Simulation summary

C24H24CoN6O4 (P-1) | r²SCAN+rVV10 | average Bader volume per N atom: 13.4 Å³ | average Bader volume per H atom: 5.9 Å³ | average Bader volume per Co atom: 9.2 Å³ | average Bader volume per C atom: 9.1 Å³ | average Bader volume per O atom: 14.2 Å³
Mn5Sb4 (I4/m) | r2SCAN | average Bader volume per Mn atom: 14.0 Å³ | average Bader volume per Sb atom: 33.0 Å³
Rb3CaPb2Br9 (P-3m1, trigonal) | r²SCAN+rVV10 | energy separation between the two highest valence bands: 0.93 eV
Mg14CrVO16 (Pmmm, orthorhombic) | r²SCAN+U | ratio of bulk to shear moduli (K/G): 1.44 | speed of sound (longitudinal): 9.17 km s⁻¹ | vt: 5.51 km s⁻¹ | Debye sound velocity vD: 6.09 km s⁻¹ | T_Debye: 858 K | κ_min: 2.5 W m⁻¹ K⁻¹
BiPd2O4 (I41/a, tetragonal) | r2SCAN | formation enthalpy: -0.9 eV per atom
Fe4O(PO4)2 (P21/c) | HSE06 | computed minimum direct band gap: 3.18 eV
Mn4Al13Si4 (F-43m, cubic) | r2SCAN | Im ε_inter at ħω = 0.5 eV: 73 | Im ε_inter at ħω = 0.75 eV: 50 | Im ε_inter at ħω = 1 eV: 40 | Im ε_inter at ħω = 1.25 eV: 34 | Im ε_inter at ħω = 1.5 eV: 30 | Im ε_inter at ħω = 2 eV: 24
ReSe2Cl12 (Fdd2, orthorhombic) | r²SCAN+rVV10 | abs(m_spin) on Re (SOC): 1.70 μ_B
K3Mg20In14 (Pm-3m, cubic) | r2SCAN | reflectance at 450 nm: 73 % | reflectance at 550 nm: 72 % | reflectance at 633 nm: 67 % | reflectance at 650 nm: 66 %
YCo2SiC (Cmcm, orthorhombic) | r2SCAN | elastic modulus c11: 298 GPa | elastic modulus c12: 112 GPa | elastic modulus c13: 120 GPa | elastic modulus c22: 367 GPa | elastic modulus c23: 75.9 GPa | elastic modulus c33: 338 GPa
SrAg2V4O12 (P4/nbm, tetragonal) | r²SCAN shifted to the HSE06 gap | direct-transition absorption onset at α = 1 × 10⁴ cm⁻¹: 3.33 eV | computed absorption onset relative to the band gap: 0.00 eV | direct-transition absorption onset at α = 10 × 10⁴ cm⁻¹: 3.38 eV | absorption coefficient at 589 nm from direct transitions: 0.00 per μm | ideal solar cell efficiency for a 0.5 μm thick absorber with direct absorption only: 2.1 %
LaScRuSi2 (I-4m2, tetragonal) | r2SCAN | electric field gradient (EFG) Vzz at silicon nuclei: -3.66 ×10²¹ V/m² | Si quadrupolar asymmetry parameter ηQ: 0.30
RbMgIn2Cl5 (Immm, orthorhombic) | r²SCAN+rVV10 | density of states effective mass for electrons: 2.0 m_e | effective DOS Nc (T = 300 K): 6.9e+19 cm^-3 | energy separation between the two lowest conduction bands: 0.18 eV | effective mass (holes): 1.0 m_e | hole density-of-states effective mass: 2.4 m_e | valence band effective density of states Nv at 300 K: 9.5e+19 cm^-3
AgTaS2 (P63/mmc) | HSE06 | computed VBM–CBM gap: 0.0 eV
La3Pd4Zn2 (C2/m, monoclinic) | r2SCAN | La 5d orbital occupancy per atom: 2.2 | centroid of the occupied La 5d PDOS (EF = 0): -2.22 eV | La 4f orbital occupancy per atom: 0.2 | centroid of the occupied La 4f PDOS (EF = 0): -2.24 eV | Pd 4d orbital occupancy per atom: 9.3 | centroid of the occupied Pd 4d PDOS (EF = 0): -3.35 eV
Mg16Al12Sn (Cm, monoclinic) | r2SCAN | N(EF): 0.36 per eV per atom